Within transition-state theory on rev-vdW-DF2//r2SCAN+rVV10, the etch step (*Si)2(*SiH)Si(NH2) + H2O(g) → (*Si)2Si(NH2)(OH) + *SiH2 (H2O breaking the Si-Si dimer bond) on Si(100)-(2×1):H with one H per dimer atom (simulation box with 1.18 nm² in-plane area) (remark: r2SCAN+rVV10 missed its lab check on barriers) is found to have a log10 of the reaction rate per free site in s⁻¹ from the gas phase at 1 Torr and 25 °C of -14.7, a log10 of the reaction rate per free site in s⁻¹ from the gas phase at 1 Torr and 250 °C of -7.6, a log10 of the reaction rate per free site in s⁻¹ from the gas phase at 1 Torr and 600 °C of -3.7, a log10 of the rate constant in s⁻¹ for reaction from the adsorbed state at 25 °C of -8.9, a log10 of the rate constant in s⁻¹ for reaction from the adsorbed state at 250 °C of 0.1 and a log10 of the rate constant in s⁻¹ for reaction from the adsorbed state at 600 °C of 4.8.
Within transition-state theory on r2SCAN+rVV10, the reaction O-WF5* + H → O-WF4* + HF (ligand's removal by a hydrogen atom; following O-H* + WF6 → O-WF5* + HF; the grafted W is bonded to one O of the surface) on α-cristobalite SiO2(101) slab with 4.9 single Si–OH groups per square nanometer of surface (simulation box cross-sectional area: 1.63 nm2) (remark: not checked against measurements) is found to have a log10 of the reaction rate per free site (s⁻¹) from the gas phase at 1 Torr and 100 °C of 0.9, a log10 of the reaction rate per free site (s⁻¹) from the gas phase at 1 Torr and 200 °C of 1.9, a log10 of the reaction rate per free site (s⁻¹) from the gas phase at 1 Torr and 300 °C of 2.6 and a log10 of the reaction rate per free site (s⁻¹) from the gas phase at 1 Torr and 400 °C of 3.0.
The reaction SiH4(g) + Cl* → H* + SiH3Cl(g) (exchange with a surface group; the two bonds swap partners) at a surface Ge atom next to Si on Cl-covered Si(001)-2×1 (2.36 nm² cell) was studied in transition-state theory on rev-vdW-DF2//r2SCAN+rVV10 (remark: not checked against measurements; other bonds change too), where its log10 of the reaction rate per free site in s⁻¹ from the gas at 1 Torr and 400 °C equals -6.2, its log10 of the reaction rate per free site in s⁻¹ from the gas at 1 Torr and 600 °C equals -4.0, its log10 of the reaction rate per free site in s⁻¹ from the gas at 1 Torr and 800 °C equals -2.7 and its log10 of the reaction rate per free site in s⁻¹ from the gas at 1 Torr and 1000 °C equals -1.7.